Simulation summary

crystal & symmetry & case & method & specific surface energy [J/m^2] \\
\hline
GaAlO3 & R3c & (11-20) surface, 9.7 Å film & MACE-MPA-0 (machine-learned potential) & 1.6 \\
TiCoNiSi₂ (100) surface & I-4m2 & 5.4 Å film & SevenNet-0 (machine-learned potential) & 1.9 \\